Calculated properties

CaAgIn (Pnma) by r²SCAN → electric field gradient Vzz at In -7.56 ×10²¹ V/m², In-site field-gradient asymmetry parameter 0.94, absolute value of the nuclear quadrupole coupling constant of indium 141 MHz, highest ν_NQR(In) 21.8 MHz
Al6Au2Ba2Si3 (I4mm, no. 107) by r²SCAN → imaginary part of the dielectric constant due to interband transitions at 0.5 eV 57, imaginary part of the dielectric constant due to interband transitions at 0.75 eV 49, imaginary part of the dielectric constant due to interband transitions at 1 eV 32, imaginary part of the dielectric constant due to interband transitions at 1.25 eV 27, imaginary part of the dielectric constant due to interband transitions at 1.5 eV 24, imaginary part of the dielectric constant due to interband transitions at 2 eV 23
As3La4Te (Pmmm, no. 47) by r2SCAN+rVV10 → ρλ product along the least favorable axis 36.1 ×10⁻¹⁶ Ω m²
InPd3Sc4 (R-3m, no. 166) by r²SCAN → stiffness matrix element C11 159 GPa, stiffness matrix element C12 89.1 GPa, stiffness matrix element C13 74.2 GPa, stiffness matrix element C33 172 GPa, stiffness matrix element C44 33.9 GPa, stiffness matrix element C14 1.0 GPa
I6PuRb2 (P-1, no. 2) by r2SCAN+rVV10 → splitting between the top valence band and the next same-spin band 0.08 eV
MoNb6Sn (Pm-3, no. 200) by r²SCAN → DOS at the Fermi level (SOC included) 0.64 per eV per atom
Y2PdPt (P21/m) by r²SCAN → imaginary part of the dielectric constant due to interband transitions at 3 eV 11, imaginary part of the dielectric constant due to interband transitions at 5 eV 7.5
La2Si3Zn2 (Cmcm, no. 63) by r²SCAN → imaginary part of the dielectric constant due to interband transitions at 3 eV 16, imaginary part of the dielectric constant due to interband transitions at 5 eV 7.4
NaO3RbSe (P-3m1, no. 164) by r²SCAN → bulk modulus B0 35 GPa
Cr3TeBr7 (P3m1) by r2SCAN+U+rVV10 → me* 1.70 m₀
F6FrMgV (Imma, no. 74) by r2SCAN+U → electron density-of-states effective mass 33 m₀, effective density of states at the conduction band edge at 300 K 4.8e+21 per cm³, spacing of the two lowest conduction bands in the spin channel of the CBM 1.25 eV, effective hole mass for density of states calculations 37 m₀, effective valence band density of states (300 K) 5.7e+21 per cm³, splitting between the top valence band and the next same-spin band 0.01 eV
Cu9Mg2Sr (P63/mmc, no. 194) by r²SCAN → ωp 4.71 eV, rms Fermi velocity ⟨v_F²⟩^(1/2) 5.96 ×10⁵ m/s, product of resistivity and mean free path 14.7 ×10⁻¹⁶ Ω m², minimum plasma frequency 3.68 eV, highest plasma frequency ωp in any direction 6.29 eV, ρλ along the most favorable axis 9.38 ×10⁻¹⁶ Ω m²
C3Mo4Si3Y2 (C2/c, no. 15) by r²SCAN → ρλ product along the least favorable axis 38.9 ×10⁻¹⁶ Ω m²
La11Au4Al9 (Cmmm) by r²SCAN → 3p orbital population per Al atom (occupied states) 2.0, occupied Al 3p band center relative to the Fermi level -1.68 eV
GaMg2Ni2 (Immm, no. 71) by r²SCAN → electric field gradient Vzz at Mg -1.06 ×10²¹ V/m², Mg-site field-gradient asymmetry parameter 0.80, absolute value of the nuclear quadrupole coupling constant of magnesium 5.11 MHz, highest ν_NQR(Mg) 1.40 MHz, electric field gradient Vzz at Ni -3.77 ×10²¹ V/m², Ni-site field-gradient asymmetry parameter 0.29
quaternary Heusler AlCoFeTa by r²SCAN → absolute value of the spin moment μS at the Fe site (SOC included) 1.37 μ_B, absolute value of the spin moment μS at the Co site (SOC included) 1.20 μ_B
Nb2PtAu2 (Immm) by r²SCAN (remark: metallic, and in good metals electrons carry most of the heat) → bulk modulus divided by modulus of rigidity 2.72, longitudinal sound velocity vL 4.47 km/s, shear wave velocity 2.22 km/s, average acoustic velocity 2.49 km/s, Debye temperature (ΘD) 290 K, minimum lattice thermal conductivity 0.75 W/mK
C37H28O4 (I-4, no. 82) by r2SCAN+rVV10 → ΔE(VB1–VB2) 0.02 eV
AgAu2NSr6 (P21/c, no. 14) by r²SCAN → shortest Sr–N bond length 2.58 Å, shortest Sr–Ag bond length 3.15 Å, shortest Sr–Au bond length 3.17 Å
C17H15NO4 (P1, no. 1) by r2SCAN+rVV10 → ΔE(VB1–VB2) 0.03 eV
BaP3 (C2/m, no. 12) by r2SCAN+rVV10 → calculated smallest direct gap 0.88 eV
I8Sn3Tl2 (C2/m, no. 12) by r2SCAN+rVV10 → energy above the hull (EAH) 42 meV per atom, cohesive energy of the solid 2.61 eV per atom, mass density 5.18 g/cc, ΔHf (incl. SOC) -0.511 eV per atom
La2SiO5 (lanthanum oxyorthosilicate) (C2/c, no. 15) by r²SCAN → enthalpy of formation -3.53 eV per atom
NaCoCl4 (P-1) by r2SCAN+U shifted to the HSE06 gap → calculated E_onset − Eg 0.08 eV, direct optical absorption onset E_onset at 10 μm⁻¹ 2.47 eV, direct contribution to the absorption coefficient at 589 nm 0.00 per μm, ideal PCE at 0.5 μm absorber thickness (direct transitions only) 14.3 %
Ag5AsSe4 (P1, no. 1) by r2SCAN+rVV10 → stiffness matrix element C24 -0.4 GPa, stiffness matrix element C25 -5.3 GPa, stiffness matrix element C26 -7.5 GPa, stiffness matrix element C34 -1.8 GPa, stiffness matrix element C35 -7.3 GPa, stiffness matrix element C36 0.1 GPa
Mn2Si2O7 (Cmcm) by r2SCAN+U shifted to the HSE06 gap → refractive index along the a axis at 589 nm 1.82, refractive index n along [010] at λ = 589 nm 1.81, RI at 589 nm (along c) 1.92
F5MnTl2 (P4/mmm, no. 123) by r2SCAN+U → electron density-of-states effective mass 2.0 m₀, effective density of states at the conduction band edge at 300 K 6.9e+19 per cm³, spacing of the two lowest conduction bands in the spin channel of the CBM 1.25 eV, valence-band hole effective mass 2.9 m₀, effective hole mass for density of states calculations 13 m₀, effective valence band density of states (300 K) 1.2e+21 per cm³
Cs2S6Tm2U (C2/m, no. 12) by r2SCAN+rVV10 → electric field gradient Vzz at Cs -13.9 ×10²¹ V/m², Cs-site field-gradient asymmetry parameter 0.02, absolute value of the nuclear quadrupole coupling constant of cesium 1.15 MHz, highest ν_NQR(Cs) 0.247 MHz
Ca2Fe2NP2 (C2/m, no. 12) by r²SCAN → stiffness matrix element C46 1.4 GPa
Cs2F6NaRu (Fm-3m, no. 225), 99Ru Mössbauer parameters by r²SCAN → chemical isomer shift of Ru relative to ruthenium metal -0.77 mm/s, signed quadrupole coupling constant (QCC) of Ru -1.83 mm/s, electric field gradient Vzz at Ru -23.6 ×10²¹ V/m², Ru-site field-gradient asymmetry parameter 0.00
MgMn3O(PO4)3 (P21/m) by r2SCAN+U → electron density-of-states effective mass 5.1 m₀, effective density of states at the conduction band edge at 300 K 2.8e+20 per cm³, spacing of the two lowest conduction bands in the spin channel of the CBM 0.01 eV, valence-band hole effective mass 24 m₀, effective hole mass for density of states calculations 9.5 m₀, effective valence band density of states (300 K) 7.3e+20 per cm³
C10H11NO2 (P-1, no. 2) by r2SCAN+rVV10 → enthalpy of formation -0.24 eV per atom